Calculated properties

When a free-standing (110) slab, 0.42 nm thick, of OsAl (Pm-3m, no. 221) (2 atomic layers) is calculated with r²SCAN (remark: not checked against measurements), the excess energy over the bulk crystal (0 K) is 1.078 eV/atom and the excess energy per nominal surface area (0 K) is 2.72 J/m².